Simulation summary

At the r²SCAN+rVV10 level, K3Y3PuSe8 (R-3m) shows a theoretical band gap of 0.48 eV.
At the r²SCAN+rVV10 level, C10H12N2O11S2U (P-1) shows a field gradient Vzz (U) of 96.5 ×10²¹ V/m² and a field gradient's asymmetry (U) of 0.00.
At the r²SCAN level, Zr3TiZn8 (R3m) shows a nearest neighbours (Zn–Zn) of 2.57 Å, a nearest neighbours (Zr–Zn) of 2.97 Å and a nearest neighbours (Ti–Zn) of 3.01 Å.
According to r²SCAN, Mn4Se5S (C2/m) has a plasma frequency of 2.56 eV, a rms Fermi velocity of 4.24 ×10⁵ m/s, a resistivity times mean free path of 36.0 ×10⁻¹⁶ Ω m², a lowest plasma frequency of 2.28 eV, a highest plasma frequency of 2.91 eV and a resistivity times mean free path along best axis of 28.1 ×10⁻¹⁶ Ω m².
According to r²SCAN+U, BiCr2IrO8 (Cmmm) has a bulk modulus of 211 GPa.
At the r²SCAN level, Ca3Au4In4 (Immm) shows an electrons per atom (filled shells, Au 5d) of 9.7, a band centre from the Fermi level (filled shells, Au 5d) of -4.96 eV, an electrons per atom (filled shells, In 5s) of 1.4, a band centre from the Fermi level (filled shells, In 5s) of -5.64 eV, an electrons per atom (filled shells, In 5p) of 2.5 and a band centre from the Fermi level (filled shells, In 5p) of -2.97 eV.
According to r²SCAN+rVV10, Rb2NpSe3 (C2/m) has a sizes of spin moments (with spin-orbit coupling, Np) of 2.91 μB.
At the r²SCAN+U level, MgCr3(SO4)6 (R3) shows a formation energy of -1.81 eV per atom.
According to HSE06, Sr2InAlO5 (Cmc21) has a theoretical band gap of 4.43 eV.
At the r²SCAN+U level, MgFe2(PO4)2(OH)2·8H2O (P-1) shows a mean Bader basin volume (Mg) of 4.6 Å³, a mean Bader basin volume (Fe) of 7.6 Å³, a mean Bader basin volume (H) of 1.8 Å³, a mean Bader basin volume (P) of 2.8 Å³ and a mean Bader basin volume (O) of 16.1 Å³.
According to r²SCAN, MgPtP (Pmc21) has a unscreened plasma energy of free electrons of 2.57 eV, a least unscreened plasma energy over polarisations of 1.61 eV, a lowest plasmon of 17.06 eV, a sunlight absorbed by an opaque piece of 57 %, a daylight through a 10 nm film of 23 % and a width of hyperbolic range of 0.69 eV.
According to r²SCAN, Pd8CuSb2 (Immm) has a colour CIELAB (L*) of 81, a colour CIELAB (a*) of 1, a colour CIELAB (b*) of 4 and a colour CIELAB (C*) of 4.
At the r²SCAN level, Ta4Ru5Rh (C2/m) shows an interband ε2 (3 eV) of 31 and an interband ε2 (5 eV) of 17.
At the r²SCAN level, BaSr2Al4 (Immm) shows a formation energy of -0.23 eV per atom.
At the r²SCAN+rVV10 level, Au2Te3Se (P-1) shows an electrons per atom (filled shells, Se 4p) of 4.4 and a band centre from the Fermi level (filled shells, Se 4p) of -3.75 eV.
At the r²SCAN+rVV10 level, K2MnHf2Se6 (C2/m) shows an energy above hull of 0.0 meV/atom, a cohesive energy of 4.64 eV/atom, a density of 5.36 g/cm³ and a formation energy with spin-orbit coupling of -1.466 eV/atom.
According to r²SCAN, Pd8InSb2 (C2/m) has a unscreened plasma energy of free electrons of 4.58 eV, a least unscreened plasma energy over polarisations of 4.07 eV, a plasmonic quality −ε1/ε2 at 633 nm of 0.32, a sunlight absorbed by an opaque piece of 37 %, a daylight through a 10 nm film of 26 % and a width of hyperbolic range of 0.00 eV.
At the r²SCAN level, HfFe4Zn (F-43m) shows a states at the Fermi level of 1.26 per eV per atom.
At the HSE06 level, NaBa3IrO6 (R-3c) shows a theoretical least direct gap of 1.49 eV.
At the r²SCAN+rVV10 level, InSn2GeTe4 (P2/m) shows a states at the Fermi level per eV per atom of its element (Te 5s) of 0.023 and a states at the Fermi level per eV per atom of its element (Te 5p) of 0.26.
According to r²SCAN+rVV10, C10H8CoN2S2 (C2/c) has an elastic constant (C11) of 36.0 GPa, an elastic constant (C12) of 31.1 GPa, an elastic constant (C13) of 6.0 GPa, an elastic constant (C22) of 39.7 GPa, an elastic constant (C23) of 7.0 GPa and an elastic constant (C33) of 13.9 GPa.
According to r²SCAN, CdAlNpO6 (P-31c) has a field gradient Vzz (Np) of 33.0 ×10²¹ V/m², a field gradient's asymmetry (Np) of 0.00, a field gradient Vzz (O) of -3.29 ×10²¹ V/m², a field gradient's asymmetry (O) of 0.82, a quadrupole coupling size (O) of 2.04 MHz and a highest NQR line (O) of 0.555 MHz.
At the r²SCAN level, YVRh2Bi2 (Pmn21) shows a volume of 21.7 Å³ per atom.
At the r²SCAN level, KCN7 (P21/c) shows a nearest neighbours (N–N) of 1.13 Å, a nearest neighbours (C–N) of 1.33 Å and a nearest neighbours (K–N) of 2.84 Å.